DFT results

An O atom (bonded to 3 In; 3.07 Å from the defect) at an O vacancy (charge +2; the missing O was bonded to 2 In and 2 Zn; nearest metals In at 2.0 Å, Zn at 2.5 Å, In at 2.6 Å, Zn at 3.1 Å and Zn at 3.3 Å) in low-density non-crystalline InGaZnO4 (mass density 5.53 g/cm³) was studied in r2SCAN (remark: such values missed their lab check; a learned potential made the glass; includes a lasting rearrangement of the glass), where its ¹⁷O quadrupolar coupling constant C_Q equals 4.96 MHz and its quadrupole asymmetry parameter η equals 0.50.